[Meep, on r2SCAN with the gap of HSE06] BaSr2Ca2Ge2N6 [C2/m]: wire-grid extinction ratio at 193 nm = 44.8 dB, wire-grid transmittance at 193 nm = 27 %